ZnAsF$_7$ in #74 by r²SCAN => electron effective mass along a 0.63 m_e, electron mass parallel to the b-axis 0.66 m_e, electron effective mass along the c axis 0.92 m_e
BaLaCuSe3 in Pnma by r2SCAN+rVV10 => electron mass parallel to the b-axis 0.46 m_e, electron effective mass along a 1.0 m_e, electron effective mass along the c axis 1.6 m_e
Sr$_3$S$_5$H$_4$ in #164 by r2SCAN+rVV10 => m$_e$* (∥ ab) 0.61 m_e, electron effective mass along the c axis 4.9 m_e
sodium copper silver phosphide (Na$_4$CuAgP$_2$) in #12 by r²SCAN => electron effective mass at 5° from the c axis 0.13 m_e, conduction-band effective mass 5° off the bc-plane normal 0.90 m_e, electron mass parallel to the b-axis 0.98 m_e